Computed values

ωB97M-V//ωB97X-D3(BJ) predicts that the gas-phase dissociation Zr(OMe)4(OH2)⁻ (in loosely held pieces) → Zr(OMe)3(OH2) + OCH3⁻ (remark: not checked against measurements; the ion is at best metastable) has a dissociation energy at 0 K of 2.99 eV.

ωB97M-V//ωB97X-D3(BJ) gives the dissociation of gaseous SbBr<sub>2</sub>⁺ into SbBr and Br⁺ (remark: not checked against measurements) a dissociation energy at 0 K of 6.15 eV.